First-principles data

gas-phase reaction AlH2(OtBu) → AlH(OtBu) + H by a collision-limit estimate on PBE0-D3(BJ) (remark: not checked against measurements) => upper-bound log10 k(p→∞) at 200 °C, with k in s⁻¹ -19.7, upper-bound log10 k(p→∞) at 300 °C, with k in s⁻¹ -13.3, upper-bound log10 k(p→∞) at 400 °C, with k in s⁻¹ -8.9
gas-phase reaction AlH2(OiPr) → AlH(OiPr) + H by a collision-limit estimate on ωB97M(2)//PBE0-D3(BJ) (remark: not checked against measurements) => upper-bound log10 k(p→∞) at 200 °C, with k in s⁻¹ -22.5, upper-bound log10 k(p→∞) at 300 °C, with k in s⁻¹ -15.7, upper-bound log10 k(p→∞) at 400 °C, with k in s⁻¹ -10.8